DFT-PBEsol gives a neutral H vacancy (site 2 of 2) in CaH2O2 (space group P21/c) (40-atom cell, from the pure elements) a defect formation enthalpy ΔHf of 3.0 eV.
r2SCAN+SOC predicts that a neutral Se vacancy (site 1 of 5) in a sheet of Zr4SnSe10 (30-atom cell, from the pure elements) (remark: doubtful: it includes the strain energy of another functional's geometry) has a defect formation enthalpy ΔHf of 2.8 eV.
PET-MAD-S 1.6 (machine-learned potential) gives a neutral Ag-site vacancy (next to 8 Ag, 2 Al and 2 Cu) in AlCu5Ag6 (space group Amm2, orthorhombic) (36-atom cell, from the pure elements) a defect formation enthalpy ΔHf of 0.6 eV.
DFT-r2SCAN gives a neutral W vacancy in Ta3W (space group R-3m) (32-atom cell, W-rich) a defect formation enthalpy ΔHf of 4.0 eV.
TPSS gives a neutral Al-site vacancy (site 3 of 3) in Al5GaAs6 (space group Pmm2, orthorhombic) (24-atom cell, from the pure elements) (remark: doubtful: it includes the strain energy of another functional's geometry) a defect formation enthalpy ΔHf of 3.7 eV.
rev-vdW-DF2 gives a neutral Ir-site vacancy in In4AuIrSr2 (space group Amm2, orthorhombic) (32-atom cell, from the pure elements) a defect formation enthalpy ΔHf of 0.6 eV.
MACE-MPA-0 (machine-learned potential) predicts that a neutral O-site vacancy (site 1 of 2) in Pb2ScNaO6 (space group R3, rhombohedral) (30-atom cell, from the pure elements) has a defect formation enthalpy ΔHf of 1.6 eV.
BEEF-vdW predicts that a neutral Bi vacancy in AuBiO2 (space group C2/m) (32-atom cell, from the pure elements) (remark: doubtful: it includes the strain energy of another functional's geometry) has a defect formation enthalpy ΔHf of 4.2 eV.
SevenNet-0 (machine-learned potential) predicts that a neutral Hf-site vacancy in Zr2Hf4CN5 (space group C2/m, monoclinic) (36-atom cell, from the pure elements) has a defect formation enthalpy ΔHf of 3.1 eV.
DFT-HSE06 predicts that a neutral Ni-on-Cu antisite in Cu3Ni3Ti2 (space group R32, rhombohedral) (32-atom cell, from the pure elements) (remark: doubtful: it includes the strain energy of another functional's geometry) has a defect formation enthalpy ΔHf of -0.1 eV.
DFT-r2SCAN predicts that a neutral Ca-site vacancy in NiRhCa2Ge2 (space group P-4m2, tetragonal) (24-atom cell, from the pure elements) has a defect formation enthalpy ΔHf of 2.2 eV.
SCAN+rVV10 predicts that a neutral Ga-on-P antisite (site 2 of 2) in Ga4NP2As (space group Pm, monoclinic) (32-atom cell, from the pure elements) (remark: doubtful: it includes the strain energy of another functional's geometry) has a defect formation enthalpy ΔHf of 2.4 eV.
DFT-PBEsol predicts that a neutral Ta-on-W antisite in WNbTa2C3 (space group R3m, rhombohedral) (28-atom cell, from the pure elements) has a defect formation enthalpy ΔHf of -1.0 eV.
MACE-MPA-0 (machine-learned potential) predicts that a neutral N-site vacancy (site 6 of 6) in Al3GaSc2N6 (space group P3m1, trigonal) (48-atom cell, from the pure elements) has a defect formation enthalpy ΔHf of 3.9 eV.
r2SCAN+D3(BJ) predicts that a neutral Zr-on-Ti antisite (site 2 of 2) in Sn2Ti2ZrS10 (space group P3m1, trigonal) (45-atom cell, from the pure elements) has a defect formation enthalpy ΔHf of -1.1 eV.
OFR2 gives a neutral Ta-site vacancy in Ir2TaMg (space group P4/mmm, tetragonal) (32-atom cell, from the pure elements) a defect formation enthalpy ΔHf of 2.0 eV.